Simulation summary

Formula; Case; Method; Remark; Result
I41/a CaMoO4(101) on R-3m Ba3Nb2O8(01-12); -; r2SCAN+rVV10 with HSE06 band edges; -; "valence offset (film less substrate) 0.02 eV; conduction offset (film less substrate) -1.35 eV"
cubic GaAs(111)B/cubic CdS(111)A heterointerface, fit 3; -; r2SCAN+rVV10; not checked against measurements; "valence offset (film less substrate) 1.50 eV; conduction offset (film less substrate) 0.90 eV"
InAs0.125P0.875/MgS0.625Te0.375 on InP(110); -; HSE06 + spin-orbit coupling; this method failed a lab check: barrier for electrons; electron barrier from the first layer into the second 0.954 eV
P63/mmc Lu(10-10) on Cmcm HfSi2(001); -; r2SCAN+rVV10; -; "work of separation 2.75 J/m²; shortest distance across 2.66 Å; contact potential -0.82 eV"
hexagonal Ti(10-11) contact on tetragonal PbTiO3(100); -; r2SCAN+rVV10 with HSE06 band edges; this method failed a lab check: a barrier's change between two metals on one substrate; "electron barrier 0.16 eV; hole barrier 2.70 eV"
Ni3Zn on amorphous ZrO2; -; DFT-r2SCAN; a learned potential made the glass; "work function of the parted electrode 4.298 eV; unrelaxed work of separation 1.641 J/m²"
tetragonal AlInP2(001) [zincblende (100)] deposited on tetragonal HfO2(001); -; r2SCAN+rVV10; -; "work of separation 0.50 J/m²; shortest distance across 2.25 Å; interface dipole 0.05 eV"
Au(001) on top of Ta2O5(110) (B-type pentoxide structure); -; r2SCAN+rVV10; this method failed a lab check: a work of adhesion's change between two substrates; "work of separation 0.77 J/m²; work of adhesion (at most twice the metal's surface energy) 0.77 J/m²; contact angle 117 degrees"
Pnma LaInO3(110) on Pnma SrZnO2(001); -; r2SCAN+rVV10 with HSE06 band edges; -; "valence offset (film less substrate) -0.28 eV; conduction offset (film less substrate) 0.21 eV"
tetragonal CuInS2(110)/cubic ZnSe(110) heterointerface; -; r2SCAN+rVV10; this method missed its lab check; conduction offset (film less substrate) -0.74 eV
YSc0.25Lu0.75O3–CaSn0.75Ti0.25O3 heterointerface, pseudomorphic on NdScO3(001); -; a dielectric-dependent hybrid + spin-orbit coupling; this method failed a lab check: barrier for electrons; electron barrier from the first layer into the second -2.176 eV
1T-TaS2 contact to ML ZrS2; -; r2SCAN+rVV10 with HSE06 band edges; this method failed a lab check: a barrier's change between two contacts, against spectra; "electron barrier 0.316 eV; hole barrier 1.67 eV"
delafossite PtCoO2(01-12) contact on trigonal Te(10-10); -; r2SCAN+rVV10 with HSE06 band edges; this method failed a lab check: a barrier's change between two metals on one substrate; "electron barrier 0.44 eV; hole barrier -0.03 eV"
Pt3Be on amorphous Al2O3; -; r2SCAN with HSE06 band edges; "a learned potential made the glass; doubtful"; hole barrier 3.156 eV
Au(111) contact to ML SnS; -; r2SCAN+rVV10; -; "unrelaxed work of separation 0.908 J/m²; spacing 2.673 Å; work function of the contact 5.258 eV; change of vacuum level on adding the sheet -0.921 eV"
tetragonal TiAlN2(110) [rock salt (100)] contact on hexagonal BeO(10-10); -; r2SCAN+rVV10 with HSE06 band edges; this method failed a lab check: a barrier's change between two metals on one substrate; "electron barrier 3.92 eV; hole barrier 5.68 eV"
rock-salt MgO(100) deposited on rhombohedral KPrTe2(10-14); -; r2SCAN+rVV10; -; "work of separation 0.41 J/m²; shortest distance across 2.45 Å; interface dipole -0.71 eV"
TiCo3 on SiGe(110); -; DFT-r2SCAN; -; interface energy 0.57 J/m²
Ge in place of Si at the interface of C54-TiSi2(311) on Si(111); 1.3×10¹⁴ per cm²; DFT-HSE06; "the contact is strongly strained; an idealized interface; the same calculation in r2SCAN failed its lab check"; "energy relative to the main interface site (in place of Si, in the interior of Si) 0.07 eV; energy relative to the main interface site (in place of Si, in the third atomic layer of Si) 0.05 eV; energy relative to the main interface site (in place of Si, in the second atomic layer of Si) 0.00 eV; energy relative to the main interface site (in place of Si, in the interior of C54-TiSi2) 0.24 eV"
monoclinic ZrS3(001) deposited on zircon-type ZrSiO4(110); -; r2SCAN+rVV10; -; "work of separation 0.24 J/m²; shortest distance across 3.16 Å; interface dipole -0.05 eV"
rhombohedral Sb(0001) contact on rhombohedral AlF3(0001); -; r2SCAN+rVV10 with HSE06 band edges; this method failed a lab check: a barrier's change between two metals on one substrate; "electron barrier 0.71 eV; hole barrier 10.040 eV"
amorphous Si0.6Ho0.4O1.8 on Si; -; r2SCAN with hybrid band edges; "a learned potential made the glass; this method failed its lab check; 4f levels left out"; "electron barrier 2.069 eV; hole barrier 4.528 eV"
cubic SrTe(100)/rhombohedral AlF3(10-14) heterointerface; -; r2SCAN+rVV10 with HSE06 band edges; -; "valence offset (film less substrate) 7.32 eV; conduction offset (film less substrate) -1.23 eV"
hexagonal CrSb(10-11) deposited on tetragonal Hf2Si(101); -; r2SCAN+rVV10; -; "work of separation 2.71 J/m²; shortest distance across 2.37 Å; contact potential 0.14 eV"
crystalline Mo3TiN4/a-Al2O3, interfacial oxygen 4.5 nm⁻²; -; r2SCAN with HSE06 band edges; "a learned potential made the glass; doubtful"; hole barrier 3.019 eV
CoSi2(111) contact to ML arsenene; -; r2SCAN+rVV10; -; "unrelaxed work of separation 0.634 J/m²; spacing 2.456 Å; work function of the contact 5.283 eV; change of vacuum level on adding the sheet -0.828 eV"
Ba0.5Ca0.5HfO3–BiScO3 heterointerface, pseudomorphic on LaInO3(001); -; a dielectric-dependent hybrid + spin-orbit coupling; this method failed a lab check: barrier for electrons; electron barrier from the first layer into the second -1.516 eV
orthorhombic ScAlN2(100) [wurtzite (11-20)]/TiO2(101) [I4_1/amd] heterointerface; -; r2SCAN+rVV10 with HSE06 band edges; -; "valence offset (film less substrate) 2.82 eV; conduction offset (film less substrate) 3.44 eV"
fcc Au(110) contact on monoclinic Ba3As14(010); -; r2SCAN+rVV10 with HSE06 band edges; this method failed a lab check: a barrier's change between two metals on one substrate; "electron barrier 0.89 eV; hole barrier 0.87 eV"
P4/mmm K2PdCl4(100) on Pnma TlAgTe(100); -; r2SCAN+rVV10 with HSE06 band edges; -; "valence offset (film less substrate) -2.34 eV; conduction offset (film less substrate) -0.17 eV"
rhombohedral SnSb2Te4(0001) deposited on monoclinic Ta2O5(100); -; r2SCAN+rVV10; -; "work of separation 0.29 J/m²; shortest distance across 3.12 Å; interface dipole -0.09 eV"
MoSi2(001)/Si(110) interface with S substituted for Si; 1.59×10¹⁴ cm⁻²; DFT-r2SCAN; "an idealized interface; this method failed its lab check"; "electron barrier 0.40 eV; hole barrier 0.38 eV"